* tetragonal potassium thallium chloride K3TlCl4 (#139): r2SCAN+rVV10 electron density-of-states effective mass 1.2 m_0, NC (300 K) 3.3e+19 per cm³, energy separation to the next conduction band 0.00 eV, valence-band hole effective mass 0.58 m_0, hole DOS effective mass 1.5 m_0, effective valence band density of states (300 K) 4.8e+19 per cm³
* monoclinic barium bismuth plutonium oxide Ba2BiPuO6 (#12): r²SCAN electron density-of-states effective mass 29 m_0, NC (300 K) 3.9e+21 per cm³, energy separation to the next conduction band of the same spin 0.39 eV, valence-band hole effective mass 11 m_0, hole DOS effective mass 9.5 m_0, effective valence band density of states (300 K) 7.3e+20 per cm³
* monoclinic sodium lithium zirconium sulfide Na3LiZr2S6 (#12): r²SCAN electron density-of-states effective mass 0.89 m_0, NC (300 K) 2.1e+19 per cm³, energy separation to the next conduction band 0.28 eV, valence-band hole effective mass 0.91 m_0, hole DOS effective mass 1.8 m_0, effective valence band density of states (300 K) 5.9e+19 per cm³
* KNpO2(CO3) (P63/mmc): r²SCAN electron density-of-states effective mass 25 m_0, NC (300 K) 3.1e+21 per cm³, energy separation to the next conduction band of the same spin 0.00 eV, hole DOS effective mass 32 m_0, effective valence band density of states (300 K) 4.5e+21 per cm³, splitting between the top valence band and the next same-spin band 0.00 eV
* rhombohedral Bi3O7As (#160): r²SCAN electron density-of-states effective mass 3.1 m_0, NC (300 K) 1.4e+20 per cm³, energy separation to the next conduction band 1.15 eV, valence-band hole effective mass 2.1 m_0, hole DOS effective mass 7.6 m_0, effective valence band density of states (300 K) 5.3e+20 per cm³
* Na3Sr2US6 (C2/m): r2SCAN+rVV10 electron density-of-states effective mass 14 m_0, NC (300 K) 1.4e+21 per cm³, energy separation to the next conduction band of the same spin 0.00 eV, hole DOS effective mass 24 m_0, effective valence band density of states (300 K) 2.9e+21 per cm³, splitting between the top valence band and the next same-spin band 0.53 eV
* B-type Ho2O3: r²SCAN electron density-of-states effective mass 1.1 m_0, NC (300 K) 2.8e+19 per cm³, energy separation to the next conduction band 0.72 eV, valence-band hole effective mass 3.1 m_0, hole DOS effective mass 3.9 m_0, effective valence band density of states (300 K) 2e+20 per cm³
* BaTiGeO5 (C2/c): r²SCAN electron density-of-states effective mass 1.8 m_0, NC (300 K) 5.9e+19 per cm³, energy separation to the next conduction band 0.26 eV, valence-band hole effective mass 4.0 m_0, hole DOS effective mass 9.1 m_0, effective valence band density of states (300 K) 6.9e+20 per cm³
* monoclinic ReBrCl3 (#12): r2SCAN+rVV10 electron density-of-states effective mass 4.2 m_0, NC (300 K) 2.2e+20 per cm³, energy separation to the next conduction band of the same spin 0.04 eV, valence-band hole effective mass 5.5 m_0, hole DOS effective mass 11 m_0, effective valence band density of states (300 K) 9.1e+20 per cm³
* monoclinic C8H24Cl2N2O (#15): r2SCAN+rVV10 electron density-of-states effective mass 1.8 m_0, NC (300 K) 6.1e+19 per cm³, energy separation to the next conduction band 0.17 eV, valence-band hole effective mass 47 m_0, hole DOS effective mass 18 m_0, effective valence band density of states (300 K) 1.9e+21 per cm³
* LaCoN3 (P-1): r²SCAN electron density-of-states effective mass 2.5 m_0, NC (300 K) 1e+20 per cm³, energy separation to the next conduction band of the same spin 0.12 eV, valence-band hole effective mass 13 m_0, hole DOS effective mass 14 m_0, effective valence band density of states (300 K) 1.3e+21 per cm³
* Nb2Ir2GaSb (I-42d): r²SCAN electron density-of-states effective mass 0.40 m_0, NC (300 K) 6.3e+18 per cm³, energy separation to the next conduction band 0.00 eV, valence-band hole effective mass 0.49 m_0, hole DOS effective mass 0.81 m_0, effective valence band density of states (300 K) 1.8e+19 per cm³
* rhombohedral lutetium magnesium chromium sulfide LuMg2Cr3S8 (#166): r²SCAN electron density-of-states effective mass 3.8 m_0, NC (300 K) 1.8e+20 per cm³, energy separation to the next conduction band of the same spin 0.05 eV, valence-band hole effective mass 3.3 m_0, hole DOS effective mass 8.3 m_0, effective valence band density of states (300 K) 6e+20 per cm³
* orthorhombic InAt (#63): r2SCAN+rVV10 electron density-of-states effective mass 0.28 m_0, NC (300 K) 3.7e+18 per cm³, energy separation to the next conduction band 1.11 eV, valence-band hole effective mass 0.23 m_0, hole DOS effective mass 0.48 m_0, effective valence band density of states (300 K) 8.3e+18 per cm³
* alpha-Cu3As2O8 (#14): r²SCAN electron density-of-states effective mass 15 m_0, NC (300 K) 1.5e+21 per cm³, energy separation to the next conduction band of the same spin 0.00 eV, valence-band hole effective mass 11 m_0, hole DOS effective mass 9.3 m_0, effective valence band density of states (300 K) 7.1e+20 per cm³
* tetragonal magnesium zirconium nitride MgZrN2 (#141): r²SCAN electron density-of-states effective mass 0.40 m_0, NC (300 K) 6.3e+18 per cm³, energy separation to the next conduction band 1.84 eV, valence-band hole effective mass 0.60 m_0, hole DOS effective mass 1.3 m_0, effective valence band density of states (300 K) 3.7e+19 per cm³
* monoclinic thallium vanadium fluoride TlVF4 (#11): r2SCAN+U electron density-of-states effective mass 27 m_0, NC (300 K) 3.5e+21 per cm³, energy separation to the next conduction band of the same spin 0.00 eV, valence-band hole effective mass 33 m_0, hole DOS effective mass 21 m_0, effective valence band density of states (300 K) 2.3e+21 per cm³
* triclinic TiMnLaSrO6 (#1): r2SCAN+U electron density-of-states effective mass 3.3 m_0, NC (300 K) 1.5e+20 per cm³, energy separation to the next conduction band of the same spin 0.32 eV, valence-band hole effective mass 1.8 m_0, hole DOS effective mass 2.9 m_0, effective valence band density of states (300 K) 1.3e+20 per cm³
* trigonal rubidium barium molybdenum fluoride RbBaMoF6 (#163): r2SCAN+U electron density-of-states effective mass 0.36 m_0, NC (300 K) 5.4e+18 per cm³, energy separation to the next conduction band of the same spin 0.56 eV, ΔE from CBM to opposite-spin CBM 0.09 eV, valence-band hole effective mass 40 m_0, hole DOS effective mass 15 m_0
* triclinic bismuth palladium bromide Bi14PdBr16 (#2): r2SCAN+rVV10 electron density-of-states effective mass 4.5 m_0, NC (300 K) 2.4e+20 per cm³, energy separation to the next conduction band 0.00 eV, valence-band hole effective mass 1.7 m_0, hole DOS effective mass 2.9 m_0, effective valence band density of states (300 K) 1.2e+20 per cm³
* BaCrIO6 (P312): r²SCAN electron density-of-states effective mass 1.0 m_0, NC (300 K) 2.7e+19 per cm³, energy separation to the next conduction band of the same spin 0.61 eV, valence-band hole effective mass 15 m_0, hole DOS effective mass 15 m_0, effective valence band density of states (300 K) 1.5e+21 per cm³
* orthorhombic ZnRaOS (#63): r²SCAN electron density-of-states effective mass 0.25 m_0, NC (300 K) 3.1e+18 per cm³, energy separation to the next conduction band 1.05 eV, valence-band hole effective mass 0.81 m_0, hole DOS effective mass 1.1 m_0, effective valence band density of states (300 K) 2.9e+19 per cm³
* orthorhombic strontium zinc tin oxide Sr2ZnSnO5 (#36): r²SCAN electron density-of-states effective mass 0.33 m_0, NC (300 K) 4.8e+18 per cm³, energy separation to the next conduction band 1.19 eV, valence-band hole effective mass 3.0 m_0, hole DOS effective mass 4.9 m_0, effective valence band density of states (300 K) 2.7e+20 per cm³
* monoclinic lithium titanium osmium oxide Li4TiOsO6 (#5): r²SCAN electron density-of-states effective mass 11 m_0, NC (300 K) 9.7e+20 per cm³, energy separation to the next conduction band of the same spin 0.06 eV, valence-band hole effective mass 5.0 m_0, hole DOS effective mass 6.8 m_0, effective valence band density of states (300 K) 4.4e+20 per cm³